Calculated properties

Formula; Space group; Case; Theory; Ionization energy [eV]
InAlPAs; R3m; (11-20) surface, 8.2 Å film; HSE; 5.70